{"compound": "orthorhombic SnFeAg2Se4(110) surface", "space_group": "Pmn2_1", "system": "Sn termination above Se", "method": "r2SCAN+rVV10", "moment within spheres of topmost atoms (Fe) [μB]": 3.54}
{"compound": "orthorhombic CoC4N2H4Cl2(021) surface", "space_group": "Cmmm", "system": "2 H termination above C2Cl", "method": "r2SCAN+rVV10", "moment within spheres of topmost atoms (Co) [μB]": 2.51}
{"compound": "orthorhombic ferrous sulphate(100) surface", "space_group": "Pnma", "system": "a half layer of Fe termination above 3 O", "method": "r2SCAN+U", "moment within spheres of topmost atoms (Fe) [μB]": 3.28}
{"compound": "Co2AlB2", "space_group": "Cmmm", "system": "(111) surface, ending in B over Co", "method": "r2SCAN", "moment within spheres of topmost atoms (Co) [μB]": 0.46}
{"compound": "Ag2MnCr2Se6", "space_group": "C2/m", "system": "(001) surface, ending in half a plane of Ag over 3 Se", "method": "r2SCAN", "moment within spheres of topmost atoms (Mn) [μB]": 3.38, "moment within spheres of topmost atoms (Cr) [μB]": 2.92}
{"compound": "orthorhombic Sn3CoMn2(110) surface", "space_group": "Cmmm", "system": "a half layer of MnSn termination above Sn", "method": "r2SCAN", "moment within spheres of topmost atoms (Mn) [μB]": 3.79, "moment within spheres of topmost atoms (Co) [μB]": 1.58}
{"compound": "monoclinic NiCuF4(001) surface", "space_group": "P2_1/c", "system": "F termination above F and CuNi", "method": "r2SCAN+U", "moment within spheres of topmost atoms (Ni) [μB]": 1.70, "moment within spheres of topmost atoms (Cu) [μB]": 0.75}
{"compound": "beta-Ni2As2O7", "space_group": "C2/m", "system": "(010) surface, ending in Ni over 2 O", "method": "r2SCAN+U", "moment within spheres of topmost atoms (Ni) [μB]": 1.63}
{"compound": "wilkmanite (trinickel tetraselenide)", "system": "(100) slab, Ni termination above Se", "method": "r2SCAN", "moment within spheres of topmost atoms (Ni) [μB]": 0.64}
{"compound": "MnSeO3", "space_group": "P21/c", "system": "(010) surface, ending in Se (out of SeO) over half a plane of Mn2O4, O (out of SeO), O, Mn, O, SeO, SeO, O, Mn, O and SeO", "method": "r2SCAN+U", "moment within spheres of topmost atoms (Mn) [μB]": 4.12}
{"compound": "CuMgO2", "space_group": "Cmme", "system": "(201) surface, ending in O over Cu2Mg2O2", "method": "r2SCAN", "moment within spheres of topmost atoms (Cu) [μB]": 0.49}
{"compound": "tetragonal Fe4Zr4Si7(110) surface", "space_group": "I4/mmm", "system": "a half layer of Si termination above a half layer of Fe, a half layer of Si and 2 Si", "method": "r2SCAN", "moment within spheres of topmost atoms (Fe) [μB]": 2.42}
{"compound": "tetragonal MnCeAsO(101) surface", "space_group": "P4/nmm", "system": "Ce termination above MnO", "method": "r2SCAN", "moment within spheres of topmost atoms (Ce) [μB]": 0.92, "moment within spheres of topmost atoms (Mn) [μB]": 4.02}
{"compound": "rhombohedral InGdBa3S6(05-54) surface", "space_group": "R-3c", "system": "S termination above S and S", "method": "r2SCAN+rVV10", "moment within spheres of topmost atoms (Gd) [μB]": 6.95}
{"compound": "double perovskite CoCa2TeO6(010) surface", "system": "O termination above O", "method": "r2SCAN+U", "moment within spheres of topmost atoms (Co) [μB]": 2.47}
{"compound": "cubic CoMn(110) surface", "space_group": "Pm-3m", "system": "CoMn termination above CoMn", "method": "r2SCAN", "moment within spheres of topmost atoms (Mn) [μB]": 3.54, "moment within spheres of topmost atoms (Co) [μB]": 1.77}
{"compound": "tetragonal VHfGe(101) surface", "space_group": "I4/mmm", "system": "a half layer of V termination above Hf", "method": "r2SCAN", "moment within spheres of topmost atoms (V) [μB]": 2.25}
{"compound": "orthorhombic PtCo(001) surface", "space_group": "Pmma", "system": "Pt termination above Co", "method": "r2SCAN", "moment within spheres of topmost atoms (Pt) [μB]": 0.42, "moment within spheres of topmost atoms (Co) [μB]": 2.25}
{"compound": "Ni3Cu", "space_group": "Pm-3m", "system": "(110) surface, ending in half a plane of Ni over NiCu", "method": "r2SCAN", "moment within spheres of topmost atoms (Ni) [μB]": 0.82}
{"compound": "cubic double perovskite barium magnesium rhenium oxide(100) surface", "system": "a half layer of Ba termination above O", "method": "r2SCAN", "moment within spheres of topmost atoms (Re) [μB]": 0.36}
{"compound": "Heusler MnNi2Sb(110) surface", "system": "MnNi2Sb termination above MnNi2Sb", "method": "r2SCAN", "moment within spheres of topmost atoms (Mn) [μB]": 4.12}
{"compound": "VO2", "space_group": "Pca21", "system": "(010) surface, ending in O over V, O and O", "method": "r2SCAN+U", "moment within spheres of topmost atoms (V) [μB]": 0.73}
{"compound": "WMn2B4", "space_group": "Immm", "system": "(011) surface, ending in B over B and Mn", "method": "r2SCAN", "moment within spheres of topmost atoms (Mn) [μB]": 3.43}
{"compound": "tetragonal Ir2MgO6(100) surface", "space_group": "P4_2/mnm", "system": "3 O termination above MgIr2", "method": "r2SCAN", "moment within spheres of topmost atoms (Ir) [μB]": 0.55}